Simulation summary

crystal, system, functional, remark, adsorbate–surface Cl–C bond length [Å], z coordinate relative to the highest non-hydrogen atom of the slab without adsorbate [Å]
bare diamond(100) with an (2×1) reconstruction of symmetric dimers, "Cl atom (bonded to C of the surface) of reacted SiCl4 (split into Cl3Si (on C) and Cl (on C)), at a coverage of 0.99/nm²", r2SCAN+rVV10, other products may be lower, 1.78, 1.6